Crystal  Space group  Functional  Remark  Result
NiBr2  R-3m  r²SCAN+rVV10//rev-vdW-DF2  not checked against measurements; open d shells are described poorly without a U  E_f (from solid Ni and Br₂ gas) -0.9 eV per atom
AlMo3  Pm-3n, No. 223  RPBE on rescaled r²SCAN geometries  -  E_f -0.2 eV per atom
Hf3P  P42/n  rev-vdW-DF2  not checked against measurements  E_f (from solid Hf and black phosphorus) -0.8 eV per atom
Zr3P  P42/n  RPBE//rev-vdW-DF2  not checked against measurements  E_f (from solid Zr and black phosphorus) -0.9 eV per atom